Calculated properties

Within RPBE at r2SCAN's lattice, N on O's site next to Si on Hf's site in HfO2 [Pca21] (charge +3, at a 3-fold site of O, C1 symmetry) is found to have an interatomic distance d_N–O from the defect N, averaged over 2 adjacent O atoms of 1.475 Å and an interatomic distance d_Si–O from the defect Si, averaged over 2 adjacent O atoms of 1.724 Å.